Computed values

Formula	Space group	Functional	Net moment [μB/atom]
alpha-zinc phosphate	-	DFT-HSE06	0.00
Fe1 Ir2 Ta1	No. 123	DFT-r2SCAN	0.00